Simulation summary

| Compound | Symmetry | Case | Method | Remark | Result |
|---|---|---|---|---|---|
| Rh21NiPt2 | Immm, no. 71 | - | DFT-PBEsol | - | electronic DOS in a window of about ±0.4 eV centered on the Fermi energy 1.446 states/eV per atom; spin polarization ratio near the Fermi energy -0.03 %; maximum atom-resolved spin moment 0.401 Bohr magnetons; formation energy referenced to the Fm-3m phases of Rh7Pt and Rh7Ni -0.162 meV per atom |
| FeCoHfSi2 | I-4m2, no. 119 | gallium incorporated on the cobalt sublattice, 1-in-5 replacement | DFT-PBEsol | - | electronic DOS in a window of about ±0.4 eV centered on the Fermi energy 0.621 states/eV per atom |
| Cd2Zn2Hg2S3Se3 | Cm, no. 8 | - | r2SCAN+rVV10 | doubtful: it includes the strain energy of another functional's geometry | enthalpy of formation -0.6 eV per atom |
| (11-20)-oriented NiAs-type MgSe surface | P6_3/mmc, no. 194 | t_film = 11.5 Å | HISS+SOC | doubtful: it includes the strain energy of another functional's geometry | surface energy γ 0.6 J/m2 |
| MgZn3S2Te2 | Cm, no. 8 | - | SevenNet-l3i5 (machine-learned potential) | - | volume 26 Å³/atom |
| In2Ga3AlSb6 | P-4m2, no. 115 | silicon incorporated on the antimony sublattice (site 1 of 3), 1-in-12 replacement | r2SCAN+SOC | - | energy of substitution 1.2 eV |
| SrYPt2Ga2 | C2/m, no. 12 | neutral platinum vacancy, simulation box of 24 atoms | DFT (r2SCAN) | - | average outward movement of the atoms coordinating the defect site 0.068 Å; largest displacement magnitude among host-lattice atoms 0.225 Å |
| Sc2Ir3Zn | P-3m1 | - | DFT (r2SCAN) | - | enthalpy of formation -0.8 eV per atom |
| LaBiRu2O6 | R3, no. 146 | - | optB86b-vdW | - | electronic DOS in a window of about ±0.4 eV centered on the Fermi energy 0.749 states/eV per atom |
| PdAu4Al | Amm2, no. 38 | - | EAM (force field) | - | lowest ω_opt(Γ) (< 0 if imaginary) 72.45 cm^-1 |
| Pt2Al3 | P-3m1, no. 164 | - | hybrid DFT (HSE06) | - | calculated band gap 0.0 eV |
| ordered MgIn0.5Ga0.5 | P4/mmm, no. 123 | zinc incorporated on the indium sublattice, x_Zn = 25% | DFT-PBEsol | - | electronic DOS in a window of about ±0.4 eV centered on the Fermi energy 0.346 states/eV per atom |